{"formula": "α-quartz SiO₂", "case": "substitutional Zr on the Si site (Zr_{Si})", "xc": "G₀W₀@r²SCAN + r²SCAN relaxation energies", "remark": "less sure for a partly filled d or f shell; the carriers may be the host's own; the host's gap may be too narrow; not converged with the cell's size; not checked against measurements", "charge-state transition level (0/2-) referenced to the VBM [eV]": 8.50}
{"formula": "AlH(CH₃)₂I adsorbed on an aluminum-terminated γ-TiAl(110) slab", "xc": "rev-vdW-DF2", "remark": "an adsorbate has partly split; some starts fell apart, so it may be short-lived", "d(I_ads–Ti_surf), shortest [Å]": 3.20, "length of the longest Al-C bond within the adsorbed species [Å]": 2.27, "r(Al–H) within the adsorbate [Å]": 1.90, "r(Al–I) within the adsorbate [Å]": 3.22}
{"formula": "gas-phase dissociation PCl2(NEtMe) → PCl(NEtMe) + Cl", "xc": "r²SCAN-D4//ωB97X-D3(BJ)", "remark": "not checked against measurements", "dissociation energy at 0 K [eV]": 3.45}
{"formula": "polar orthorhombic (Pca21) ZrO2 with Sc on 12.5% of the cation sites and Ta on 12.5% of the cation sites", "case": "stress-free, one quasi-random Zr24Sc4Ta4O64 cell", "xc": "r²SCAN+rVV10", "V/N_cation [Å³]": 33.32, "mean anion polar displacement (fluorite reference) [Å]": 0.285}
{"formula": "Cu substituting for Sc at the Σ3 (112)[1-10] symmetric tilt grain boundary in L12 Al3Sc", "case": "one solute atom per 1.64 nm²", "xc": "RPBE", "remark": "not checked against measurements; the cut leaves faces that lie above the crystal's plain ones", "solute-induced change in the work of separation per solute atom in the Rice-Wang model, lowest-energy site on either fracture surface (negative = embrittling) [eV]": -0.75}
{"formula": "P21/c HfO₂", "case": "epitaxial constraint: polar phase (011), biaxial strain 0%, orientation chosen by lowest energy for this phase", "xc": "r²SCAN+rVV10", "remark": "not checked against measurements", "⟨ε^S⟩, static relative permittivity": 22.7, "static permittivity normal to the film (at fixed strain, with its long axis at about 45° to the film's normal, its twofold axis in the film's plane and the normal within its acute angle)": 18.3, "average ion-clamped dielectric constant ε_∞": 4.58, "smallest principal component of the clamped static dielectric tensor": 15.6, "middle principal static relative permittivity at fixed strain": 23.9, "largest principal static ε_r at constant strain": 28.5}
{"formula": "0°-aligned heterobilayer with a WSe₂ bottom layer, a MoSe₂ top layer and the stacking sequence AbA BcB", "case": "registry given bottom first, anions in caps, strained to a shared lattice constant a, symmetric dual-gate FET doping, electronic T = 300 K, frozen ions", "xc": "DFT-LDA", "remark": "not checked against measurements", "fraction of free carriers localised on layer 1 from the bottom at an electron concentration of 0.3×10¹³ cm⁻²": 0.38, "fraction of free carriers localised on layer 2 from the bottom at an electron concentration of 0.3×10¹³ cm⁻²": 0.62, "fraction of free carriers localised on layer 1 from the bottom at an electron concentration of 1×10¹³ cm⁻²": 0.39, "fraction of free carriers localised on layer 2 from the bottom at an electron concentration of 1×10¹³ cm⁻²": 0.61, "fraction of free carriers localised on layer 1 from the bottom at an electron concentration of 3×10¹³ cm⁻²": 0.40, "fraction of free carriers localised on layer 2 from the bottom at an electron concentration of 3×10¹³ cm⁻²": 0.60}
{"formula": "amorphous In-Ga-Zn oxide (In:Ga:Zn = 1:1:2)", "case": "In atom (bonded to 5 O; to 6 O without the defect; 3.89 Å from the defect) at an O vacancy (charge +2; the missing O was bonded to 2 In and 1 Ga; nearest metals In at 2.2 Å, Ga at 2.5 Å, In at 2.5 Å, Zn at 3.4 Å and In at 3.9 Å)", "xc": "r²SCAN", "remark": "such values missed their lab check, which had only other elements; a learned potential made the glass; includes a lasting rearrangement of the glass", "¹¹⁵In quadrupolar coupling constant C_Q [MHz]": 107, "electric-field-gradient (EFG) asymmetry η": 0.55}
{"formula": "antipolar orthorhombic (Pbca) ZrO2 with La on 12.5% of the cation sites and compensating vacancies on 3.12% of the O sites, with the dopants clustered on neighbouring sites", "case": "Zr₂₈La₄O₆₂ cell at its equilibrium lattice parameters", "xc": "r²SCAN+rVV10", "ECN of La": 6.6, "mean bond length at La sites [Å]": 2.406, "ECN of Zr": 6.5, "mean bond length at Zr sites [Å]": 2.142, "ECN of O": 3.3, "mean bond length at O sites [Å]": 2.154}
{"formula": "adsorbed P atom on Rh(211)", "xc": "r²SCAN+rVV10//rev-vdW-DF2", "remark": "the same calculation in rev-vdW-DF2 missed its lab check; the slab's lower magnetic state isn't used", "formation energy with PH₃(g) and H₂(g) as reference states [eV]": -3.16}
{"formula": "metal–insulator–metal stack (P42/nmc ZrO₂ (100) film, CoSi₂ (001) electrodes with Si termination, short-circuited)", "case": "8 cation planes thick, clamped to the polar phase's lattice, pseudocubic indices, fourfold axis in the plane along the polar phase's long axis, fluorite-type CoSi2 strained to fit the film, abrupt single-domain model", "xc": "RPBE on r²SCAN+rVV10 geometries", "remark": "the same calculation in HSE06 missed its lab check; the film's middle turned polar", "conduction band offset from the electrode Fermi level, mean of both interfaces [eV]": 1.35, "hole barrier height averaged over both interfaces [eV]": 2.56}
{"formula": "GaP", "case": "Cr interstitial (Crᵢ)", "xc": "r²SCAN", "net atomic charge of Cr from Bader analysis, defect charge state +2 [e]": 0.94, "net atomic charge of Cr from Bader analysis, defect charge state +1 [e]": 0.83, "net atomic charge of Cr from Bader analysis, defect charge state 0 [e]": 0.74, "net atomic charge of Cr from Bader analysis, defect charge state -1 [e]": 0.65}
{"formula": "β-Si₃N₄", "case": "substitutional Sb on the N site (Sb_{N}), charge -1, spin 1/2, on the N site with 3 Si at a mean 1.74 Å, about Cs symmetry, nucleus: Si with 3 N at 1.76 to 1.83 Å and 1 Sb at 2.36 Å, with the most spin", "xc": "DD-PBE0 on HSE06 geometries", "remark": "this charge is never the stable one; the isotropic part lacks core polarization", "²⁹Si isotropic hyperfine coupling constant [MHz]": -472, "²⁹Si anisotropic hyperfine parameter b (with A∥ = a + 2b) [MHz]": -31.4}
{"formula": "gas-phase ligand exchange between RhH(CO)₄ and Al(CH₃)₃ to form Rh(CH₃)(CO)₄ and AlH(CH₃)₂", "xc": "CCSD(T)//ωB97X-D3(BJ)", "remark": "not checked against measurements", "enthalpy of reaction at 298 K [kJ/mol]": 69.7}
{"formula": "H-covered Si(001)-2×1", "case": "reaction Si3H8(g) + H* → SiH3* + Si2H6(g) (exchange with a surface group; the molecule's Si atom gives one of its own H atoms to the leaving group, and takes the surface's) at a surface Ge atom next to Si, 2.36 nm² surface cell", "xc": "rev-vdW-DF2//r²SCAN+rVV10", "remark": "not checked against measurements", "E_a from the adsorbed state [eV]": 1.61, "ΔE_TS with reactants at infinite separation as reference [eV]": 1.18, "reverse activation barrier measured from the adsorbed final state [eV]": 1.88, "ΔE‡_overall, largest rise from any state to a subsequent one, desorption step included [eV]": 1.61}
{"formula": "amorphous SiO₂ layer between (0001)-oriented ruthenium electrodes with an additional 1.1 oxygen atoms per square nanometre", "case": "Si atom (bonded to 4 O at 1.62 to 1.67 Å; 5.0 Å into the amorphous SiO2 from the electrode's outer plane) in a stack", "xc": "LAK ΔSCF on r²SCAN geometries", "remark": "atoms' shifts narrowly missed their lab check; one small model of the interface; the oxide's binding energies are probably too high", "Si 2p core-level binding energy referenced to E_F and calibrated against one experimental peak [eV]": 103.65}
{"formula": "Ge", "case": "Cu at a substitutional site (Cu_{Ge}), total magnetic moment 1 μB for q = -2 and 0 μB for q = -3", "xc": "HISS", "remark": "such values missed their lab check", "PL FWHM (0 K, electron capture, initial charge -2) [eV]": 0.09, "spectral width of the emission at T = 0 K (h⁺ capture, initial q = -3) [eV]": 0.08}
{"formula": "Cu2O(100) with 5.6 bridging OH per nm² (a model of copper's native oxide)", "case": "reaction O-H* + Zr(NMe2)4 → O-Zr(NMe2)3* + HNMe2 (Zr(NMe2)4 = tetrakis(dimethylamido)zirconium), 1.43 nm² cell", "xc": "r²SCAN+rVV10", "product-state length of the newly formed Zr–O bond [Å]": 1.97}
{"formula": "atomic H on the stepped Mo(321) surface", "case": "most favorable site of the most weakly adsorbed atom at a surface coverage of 10.8 H atoms per nm² (6 per supercell), the rest left on the surface", "xc": "rev-vdW-DF2", "lowest of three vibrational eigenfrequencies with only the H atom free to move [cm⁻¹]": 811, "ν_mid(H) (middle of 3 modes, fixed host) [cm⁻¹]": 887, "highest of the three vibrational frequencies of H (host atoms fixed) [cm⁻¹]": 1165}
{"formula": "Cu", "sg": "Fm3̄m", "case": "Zr_Cu + H_i defect complex, 108-site supercell, pair separation 4.07 Å, 1 common host neighbor, H coordinated by 6 Cu", "xc": "r²SCAN", "V_rel(pair) − ΣV_rel(isolated defects) [Å³]": 0.3, "largest shift in position of any host atom [Å]": 0.12, "partial charge on zirconium from Bader analysis [e]": 1.50, "shortest Zr-Cu interatomic distance [Å]": 2.62, "Zr off-site displacement [Å]": 0.02, "partial charge on hydrogen from Bader analysis [e]": -0.29}
{"formula": "Ge-substituted GaAs (F-43m, 3.7% Ge occupancy on the As site, 8.1×10²⁰ cm⁻³)", "case": "without spin-orbit coupling, periodic arrangement of neutral dopant atoms, undoped bulk r2SCAN cell dimensions", "xc": "r²SCAN", "remark": "not checked against measurements", "dopant-induced VB edge shift (host-core reference) [eV]": 0.157, "Bloch character retained by the valence band edge [%]": 90, "atom-projected weight of Ge at the valence band edge E_V [%]": 8.5, "CBM energy of the doped crystal relative to the pristine CBM, after alignment at the host cores [eV]": 0.074, "CBM spectral weight [%]": 96, "CBM weight on Ge [%]": 0.8}
{"formula": "the aqueous cleavage of the Si-N bond of Si(NH2)-NH at a corner of the cage Si4(NH)6, whose other corners bear H (a cluster model of silicon nitride) by H3PO4", "case": "3 further explicit waters, etchant at 1 mol/L, direct path with no adduct", "xc": "ωB97M-V/SMD//B3LYP-D4", "remark": "this method missed its lab check; ωB97M-V's Si-N barriers are far below those from measured etch rates", "ΔG‡ component at 25 °C from the electronic energy in vacuum [kJ/mol]": 76.7, "solvation contribution to the Gibbs free energy of activation (implicit solvent, 25 °C) [kJ/mol]": -65.8, "zero-point vibrational energy (ZPVE) contribution to the Gibbs energy of activation at 25 °C [kJ/mol]": 3.1, "thermal enthalpy correction to ΔG‡ (excluding ZPE) at 25 °C [kJ/mol]": -2.0, "entropic component of the activation free energy (−TΔS, 25 °C) [kJ/mol]": 5.0}
{"formula": "Ru(0001) (clean surface)", "case": "reaction Hf(NEtMe)4 → C12H31HfN4* + H* (by C-H scission; Hf(NEtMe)4 = tetrakis(ethylmethylamido)hafnium) at a full inhibitor layer of butanethiol (bound by BuSH → C4H9S* + ½ H2; 5.7 per nm²), 1.57 nm² supercell", "xc": "rev-vdW-DF2//r²SCAN+rVV10", "remark": "not checked against measurements; from a constrained structure, not a true saddle", "ΔE‡ relative to the separated reactants [eV]": 5.62, "activation barrier relative to the adsorbed state [eV]": 6.19, "increase in TS energy caused by the inhibitor, relative to the uninhibited surface, each at its best site [eV]": 8.32}
{"formula": "hydroxylated (0001) surface of wurtzite ZnO with 5.6 nm⁻² bridging OH, after Br-for-OH exchange of 3.7 nm⁻²", "case": "reaction OH(surface) + 1/2 Br2(g) → Br(surface) + 1/2 O2(g) + 1/2 H2(g), 1.08 nm² surface cell", "xc": "RPBE//r²SCAN+rVV10", "remark": "not checked against measurements; the polar slab has an unscreened field", "average ΔE of reaction over the coverage range from zero to the present coverage [eV]": 0.70}
{"formula": "hydroxylated α-Al2O3(0001), with 15.3 bridging OH per nm²", "case": "band of the O-H stretch of hydrogen-bonded OH bonded to two Al (one mode per cell) at the reacting site before the step O-H* + SiMe3Cl → O-SiMe3* + HCl, 1.4 nm² cell", "xc": "r²SCAN+rVV10", "remark": "such values missed their lab check in r2SCAN+rVV10", "harmonic vibrational frequency [cm⁻¹]": 3584, "harmonic wavenumber after deuteration (H → D) [cm⁻¹]": 2609}
{"formula": "Si", "case": "Ir at a substitutional site (Ir_{Si}), +1 charge state, excluding phonon scattering by free carriers", "xc": "PBEsol (partly with r²SCAN force constants) + T-matrix and Boltzmann transport", "remark": "the same calculation in r2SCAN missed its lab check on dopants that give free carriers; from a small supercell, whose images affect the defect strongly", "κ_lat(300 K) at a defect concentration of 1×10¹⁷ cm⁻³ [W/mK]": 130, "phonon heat conductivity for 1 × 10¹⁸ defects per cubic centimetre at 300 K [W/mK]": 122, "lattice thermal conductivity (LTC) with 1 × 10^19 defects/cm^3 at T = 300 K [W/mK]": 95.8, "lattice contribution to the thermal conductivity at 300 K with 1 × 10²⁰ defects per cm³ [W/mK]": 49.0}
{"formula": "Mo(HF)NF* dissociation to MoNF* + HF* on β-Mo₂N(001) (Mo/N termination)", "xc": "optB88-vdW//rev-vdW-DF2", "remark": "this method puts whole depositions too far uphill", "ΔE_rxn (species adsorbed separately) [eV]": -0.28}
{"formula": "CoSi(100) slab with one Hf atom substituted at the Co site 0.9 Å below its Co/Si-terminated surface", "xc": "rev-vdW-DF2", "perpendicular height of hafnium measured from the outermost atoms of the clean surface [Å]": -0.43, "off-site displacement of Hf [Å]": 0.79, "Hf–Co nearest-neighbour distance [Å]": 2.61, "Hf–Si nearest-neighbour distance [Å]": 2.63, "net charge on hafnium (Bader partitioning) [e]": 1.45, "maximal displacement magnitude among host atoms [Å]": 1.18}
{"formula": "interstitial H in amorphous Ga-Zn oxide (Ga:Zn = 1:2)", "case": "156-atom sample no. 4", "xc": "HSE06 + transition-state theory with r²SCAN prefactors", "remark": "a learned potential made the glass; the activation energy is too high, to judge by measurements", "log10 D_eff [cm²/s] (T = 100 °C, E_F = CBM, trapping at q = -1)": -18.9, "log10 D_eff [cm²/s] (T = 200 °C, E_F = CBM, trapping at q = -1)": -15.2, "log10 D_eff [cm²/s] (T = 300 °C, E_F = CBM, trapping at q = -1)": -12.8, "log10 D_eff [cm²/s] (T = 400 °C, E_F = CBM, trapping at q = -1)": -11.1}
{"formula": "gas-phase electron-impact dissociative ionization MoOClI + e⁻ → Cl⁺ + MoOI + 2e⁻", "xc": "PBE0-D3(BJ)//ωB97X-D3(BJ)", "remark": "not checked against measurements", "thermochemical threshold at 0 K [eV]": 17.39}
{"formula": "the reaction COOH* → CO* + OH* on Sc/Si-terminated ScSi(010) (axes c < a < b)", "xc": "rev-vdW-DF2", "remark": "the saddle is mainly another motion than the bond's breaking", "C-O separation at the saddle point for the dissociating bond [Å]": 1.45, "magnitude of the TS imaginary frequency with the slab atoms held fixed [cm⁻¹]": 127, "net atomic Bader charges summed over the adsorbate in the transition state [e]": -0.79, "zero-point energy correction to the forward activation energy [eV]": -0.04}
{"formula": "gas-phase reaction InH2(NHMe) → InH3 + HN=CH2", "xc": "ωB97M(2)//PBE0-D3(BJ)", "remark": "not checked against measurements", "single-step barrier height in enthalpy at 298 K [kJ/mol]": 145.2}